1. non-crystalline InGaZnO4, O atom (bonded to 1 In and 3 Zn at 1.90 to 2.26 Å), defect-free, melt-quenched sample 3: r2SCAN with semicore states (remark: such values missed their lab check; a learned potential made the glass) quadrupole coupling C_Q of ¹⁷O 2.55 MHz
2. amorphous In-Ga-Zn oxide (In:Ga:Zn = 1:4:1), O atom (bonded to 4 Ga; 3.91 Å from the defect) at interstitial H (charge -1; as H on metal; nearest metals In at 1.9 Å, In at 2.0 Å, Zn at 2.8 Å, In at 2.9 Å and Ga at 3.2 Å): DFT-r2SCAN (remark: such values missed their lab check; a learned potential made the glass; usually not the lowest form at this charge) quadrupole coupling C_Q of ¹⁷O 4.23 MHz, field-gradient asymmetry η 0.17
3. amorphous In-Ga-Zn oxide (In:Ga:Zn = 1:3:6), O atom (bonded to 1 In and 3 Zn; 3.41 Å from the defect) at an O vacancy holding one H (charge +1; as H on metal; the missing O was bonded to 2 Ga and 2 Zn; nearest metals Ga at 1.9 Å, Zn at 2.1 Å, Zn at 2.5 Å, Ga at 3.0 Å and Zn at 3.1 Å): HSE06 on r2SCAN geometries (remark: such values missed their lab check; a learned potential made the glass; the sign means little, as η is near 1) quadrupole coupling C_Q of ¹⁷O 2.75 MHz
4. amorphous InGaO_x (In/Ga = 2/1), O atom (bonded to 3 In and 1 Ga; 3.11 Å from the defect) at an O vacancy holding two H (charge 0; as two H on metals; the missing O was bonded to 4 In; nearest metals In at 2.1 Å, In at 2.2 Å, In at 2.6 Å, In at 2.6 Å and In at 3.5 Å): DFT-r2SCAN (remark: such values missed their lab check; a learned potential made the glass; the sign means little, as η is near 1) quadrupole coupling C_Q of ¹⁷O -2.51 MHz, field-gradient asymmetry η 0.93
5. In-Ga-Zn oxide (amorphous, 1:3:2 metal atomic ratio), O atom (bonded to 1 In, 1 Ga and 2 Zn; 2.62 Å from the defect) at interstitial H (charge +1; as a hydroxyl; nearest metals Ga at 2.4 Å, Zn at 2.6 Å, In at 2.6 Å, Ga at 2.7 Å and Zn at 2.9 Å): DFT-r2SCAN (remark: such values missed their lab check; a learned potential made the glass) quadrupole coupling C_Q of ¹⁷O -2.63 MHz, field-gradient asymmetry η 0.79
6. amorphous InZnO_x (In/Zn = 1/1), O atom (bonded to 1 In and 3 Zn; 3.34 Å from the defect) at interstitial H (charge -1; as H on metal; nearest metals Zn at 1.7 Å, Zn at 1.8 Å, In at 2.2 Å, Zn at 3.3 Å and Zn at 3.3 Å): HSE06 on r2SCAN geometries (remark: such values missed their lab check; a learned potential made the glass; usually not the lowest form at this charge; includes a lasting rearrangement of the glass) quadrupole coupling C_Q of ¹⁷O -2.28 MHz
7. In-Ga-Zn oxide (amorphous, 2:1:1 metal atomic ratio), O atom (bonded to 2 In, 1 Ga and 1 Zn; 2.63 Å from the defect) at an O vacancy (charge 0; the missing O was bonded to 2 In and 2 Zn; nearest metals Zn at 1.6 Å, Zn at 1.9 Å, In at 2.1 Å, In at 2.5 Å and Ga at 3.4 Å): DFT-r2SCAN (remark: such values missed their lab check; a learned potential made the glass) quadrupole coupling C_Q of ¹⁷O -1.76 MHz, field-gradient asymmetry η 0.43
8. In-Ga-Zn oxide (amorphous, 4:2:3 metal atomic ratio), O atom (bonded to 2 In and 2 Zn; 2.88 Å from the defect) at an O vacancy (charge 0; the missing O was bonded to 3 In and 1 Zn; nearest metals In at 1.9 Å, In at 2.2 Å, Zn at 2.3 Å, In at 2.3 Å and Zn at 3.2 Å): DFT-r2SCAN (remark: such values missed their lab check; a learned potential made the glass; it may ionize in a larger cell) quadrupole coupling C_Q of ¹⁷O 2.23 MHz, field-gradient asymmetry η 0.52